{"compound": "Ag4RhSc5 (101) surface", "space_group": "#123", "system": "9.7 Å thick film", "method": "optB88-vdW", "electronic DOS in a window of about ±0.2 eV centered on the Fermi energy [states/eV per atom]": 1.027}
{"compound": "Fe3C-type Pt3Si (001) surface", "system": "13.8 Å thick film", "method": "DFT (PBEsol)", "electronic DOS in a window of about ±0.2 eV centered on the Fermi energy [states/eV per atom]": 0.428}
{"compound": "NbCaB4 (11-20) surface", "space_group": "#191", "system": "4.6 Å thick film", "method": "hybrid DFT (HSE06)", "remark": "doubtful", "electronic DOS in a window of about ±0.2 eV centered on the Fermi energy [states/eV per atom]": 0.198}
{"compound": "Sn2Al3RhLa3 (10-10) surface", "space_group": "#189", "system": "6.4 Å thick film", "method": "r2SCAN+SOC", "electronic DOS in a window of about ±0.2 eV centered on the Fermi energy [states/eV per atom]": 0.741}
{"compound": "Zn5Hf4Ca (101) surface", "space_group": "#123", "system": "13.0 Å thick film", "method": "r2SCAN+SOC", "electronic DOS in a window of about ±0.2 eV centered on the Fermi energy [states/eV per atom]": 0.658}
{"compound": "Co6BSn2 (111) surface", "space_group": "#225", "system": "4.3 Å thick film", "method": "DFT (PBEsol)", "electronic DOS in a window of about ±0.2 eV centered on the Fermi energy [states/eV per atom]": 1.537, "maximum spin magnetic moment on a single atom [μB]": 1.015}
{"compound": "SnAu3Mg2Sr3", "space_group": "#38", "method": "WC", "remark": "doubtful", "electronic DOS in a window of about ±0.2 eV centered on the Fermi energy [states/eV per atom]": 0.575}
{"compound": "Au4Mn3 (110) surface", "space_group": "#139", "system": "9.3 Å thick film", "method": "GAM", "remark": "not the ground state", "electronic DOS in a window of about ±0.2 eV centered on the Fermi energy [states/eV per atom]": 0.528, "spin polarization around the Fermi energy [%]": -39.40, "maximum spin magnetic moment on a single atom [μB]": 4.226}
{"compound": "Cu8Au2Si", "system": "(100)-cut slab, thickness: approx. 13 Å, indexing: ordered cell, substitution: Ag for outermost Au", "method": "WC", "remark": "doubtful", "electronic DOS in a window of about ±0.2 eV centered on the Fermi energy [states/eV per atom]": 0.278}
{"compound": "Zr2ZnIn", "space_group": "I4/mmm", "system": "(100) surface, 4.3 Å film", "method": "hybrid DFT (HSE06)", "electronic DOS in a window of about ±0.2 eV centered on the Fermi energy [states/eV per atom]": 1.165}
{"compound": "ordered YIn0.2Al0.8 (110) surface", "space_group": "#123", "system": "10.1 Å thick film", "method": "SOGGA", "electronic DOS in a window of about ±0.2 eV centered on the Fermi energy [states/eV per atom]": 0.592}
{"compound": "NiV2S4", "space_group": "C2/m", "system": "(001) surface, 5.2 Å film", "method": "vdW-DF2", "electronic DOS in a window of about ±0.2 eV centered on the Fermi energy [states/eV per atom]": 0.774}
{"compound": "InNi4Sb (010) surface", "space_group": "#63", "system": "8.7 Å thick film", "method": "DFT (r2SCAN)", "electronic DOS in a window of about ±0.2 eV centered on the Fermi energy [states/eV per atom]": 0.841}
{"compound": "Sn2Al3FeY3 (10-10) surface", "space_group": "#189", "system": "6.2 Å thick film", "method": "HSEsol", "electronic DOS in a window of about ±0.2 eV centered on the Fermi energy [states/eV per atom]": 0.525}
{"compound": "GaCuAu2Sc4", "space_group": "#166", "method": "DFT (PBEsol)", "electronic DOS in a window of about ±0.2 eV centered on the Fermi energy [states/eV per atom]": 0.750, "arithmetic mean of the Voigt and Reuss shear moduli [GPa]": 40.14, "E_VRH [GPa]": 106.8, "elastic stiffness coefficient c11 [GPa]": 169.5, "elastic stiffness coefficient c12 [GPa]": 80.86, "elastic stiffness coefficient c13 [GPa]": 66.30}
{"compound": "Al3GaN3As", "space_group": "#156", "method": "hybrid DFT (HSE06)", "electronic DOS in a window of about ±0.2 eV centered on the Fermi energy [states/eV per atom]": 0.049}